YAG (Y3Al5O12) [Ia-3d], interstitial Cu | DD-RSH-CAM (remark: a lower state may be missing; the carriers may be the host's own; a charge may not be stable; a further charge may be stable; this method missed its lab check) | most positive stable charge state: 3 e